r2SCAN run on orthorhombic Sc2Ni3 in Cmce finished: volume = 14.9 Å³ per atom
r2SCAN run on monoclinic HfMoSb4 in Cm finished: bulk modulus = 97 GPa
r2SCAN run on YMgTl in P63/mmc finished: density = 6.97 g/cm³, energy above competing phases = 64 meV/atom, cohesive energy = 3.03 eV/atom, states at Fermi level = 0.18 per eV per atom
r2SCAN run on Cu8As in I4/mmm finished: formation energy = 0.03 eV per atom
r2SCAN with the gap of HSE06, with independent particles run on La3YO6 in Ia-3 finished: highest principal refractive index at 532 nm = 1.98
r2SCAN run on trigonal Ti6O in P-31m finished: resistivity at 300 K of a square wire 8 nm wide in r2SCAN, with any correction for spin-orbit coupling = 49.5 μΩ cm, Drude lifetime of the electrons at 300 K in r2SCAN, with any correction for spin-orbit coupling = 10.7 fs, phonon-limited resistivity at 77 K by Ziman's formula in r2SCAN, with any correction for spin-orbit coupling = 8.12 μΩ cm, plasma energy in r2SCAN, with any correction for spin-orbit coupling = 2.62 eV, rise of the phonon-limited resistivity with temperature at 300 K in r2SCAN, with any correction for spin-orbit coupling = 0.380 % per K, ratio of the highest to the lowest resistivity by direction = 2.23
r2SCAN run on rhombohedral YSc(BO3)2 in R-3 finished: shear modulus = 70 GPa, Young's modulus = 184 GPa
r2SCAN run on orthorhombic TaAlGe in Fdd2 finished: density = 9.68 g/cm³, energy above competing phases = 17 meV/atom, cohesive energy = 5.44 eV/atom, states at Fermi level = 0.28 per eV per atom
r2SCAN0 run on tetragonal HfF4 in P42/m finished: net magnetic moment = 0.00 μB per atom
r2SCAN, from the optical spectrum run on tetragonal DyTh3Pd12 in P4/mmm finished: plasma energy of the free electrons = 3.43 eV
r2SCAN run on FeSi-type RuSi in P213, temperature: 300, carriers: electrons, doping: 19 finished: ratio of the best axis's peak power factor with electrons at 300 K by AMSET to the worst axis's at that doping = 1.0, peak figure of merit with electrons at 300 K for an assumed lattice = 3.00, electrons' deformation potential = 1.0 eV, electronic permittivity, as AMSET was given it = 34.2, static permittivity, as AMSET was given it = 49.3
r2SCAN run on tetragonal Y3Sn in P42/n finished: largest atomic moment = 0.21 μB, magnetisation = 0.00 T, size of the spin polarisation at Fermi level = 0.00 %, lead of parallel spins over the best other order = -8 meV per magnetic atom
HSE06 run on monoclinic Sr2TaN3 in C2/c finished: calculated least direct gap = 3.56 eV
r2SCAN run on monoclinic Fe2Ni5 in C2/c finished: largest atomic moment = 3.08 μB, magnetisation = 1.46 T, size of the spin polarisation at Fermi level = 67 %, lead of parallel spins over the best other order = 46 meV per magnetic atom
r2SCAN+rVV10 run on Ag2CdSiSeS3 in Pc finished: Young's modulus = 38 GPa
r2SCAN run on LuGeO3Cl in C2/m finished: lattice thermal conductivity in its best direction at 300 K by the Boltzmann equation in r2SCAN = 6.28 W/(m K), rise in the lattice thermal conductivity in r2SCAN at 300 K with one isotope of each element = 0.77 %